Calculated properties

Crystal; Symmetry; System; Theory; Remark; Net magnetic moment [μB/atom]
NiClI; -; sheet, +1.2% biaxial strain in its plane; PBEsol; doubtful; 0.66
orthorhombic AlCuMn2; #47; -; r²SCAN; -; 1.61
orthorhombic BFeNi; #69; -; PBEsol; -; 0.55
tetragonal AlAsCe2Co2; #99; -; PBE; -; 0.42
monoclinic FeNiO2; #12; under biaxial strain of +2% in the (100) plane, other dimensions fixed; PBE; -; 0.00
hexagonal MoReTe4; #187; -; PBE; -; 0.12
cubic Cr3F6O4Pb; #225; -; r²SCAN; -; 0.43
tetragonal CoFePt2; #123; -; r²SCAN; -; 1.46
inverse Heusler CoMn2Si; -; -; PBE; doubtful; 0.75
cubic Dy2IrNi; #225; -; PBEsol; -; 2.41
Na2CuF4; P21/c; -; PBE+U; -; 0.14
orthorhombic Co3Mn3Sn2; #38; under biaxial strain of -3% in the (001) plane, other dimensions fixed; LDA; -; 0.99
hexagonal FeS6Ta3; #182; under uniaxial strain of -1.5% in the [0001] direction; PBEsol; -; 0.05
orthorhombic Fe2O4Pb; #40; -; PBEsol; not the ground state; 1.41
MnZn; Pm-3m; -; PBE; not the ground state; 1.47
Li2Mn3GaO8; R-3m; at 16 GPa; LDA+U; -; 0.71
NiMn; P4/mmm; -; PBEsol; -; 0.00
SrLaFeTiO6; F-43m; +0.75% uniaxial strain along [111]; LAK; -; 0.23
cubic Cu2ErY; #225; using the YCu2In cell parameters; PBE+U; -; 0.76
tetragonal AlFe2Mo; #139; under biaxial strain of +2.25% in the (001) plane, other dimensions fixed; LDA; -; 0.00
orthorhombic Ba3Cr2O7; #64; -; PBE+U; -; 0.00
Ruddlesden–Popper O10Sr4V3; -; (001) in-plane biaxial strain of +1%; PBE; -; 0.04
orthorhombic F4MgMn; #65; -; PBE; -; 0.83
monoclinic MnPSe3; #12; using the MnPTe3 cell parameters; rev-vdW-DF2; -; 0.00
tetragonal CCaFeO2; #123; -; rev-vdW-DF2; -; 0.30
NiPS3; -; two-dimensional structure; MS2; not the ground state; 0.40
Fe5Ni; Cmmm; at 7.5 GPa; PBEsol; -; 2.08
monoclinic BiFe2O6Sb; #8; -; LDA; -; 0.98
LiV2O4; Fd-3m; -4.5% uniaxial strain along [001]; PBEsol; -; 0.35
Mn3Co3Pt2; P4mm; -1.2% uniaxial strain along [110]; r²SCAN; not the ground state; 2.25
rhombohedral Cl6NiSn; #146; -; rev-vdW-DF2; -; 0.25
Sr3Ru2O7; I4/mmm; -; PBEsol; -; 0.29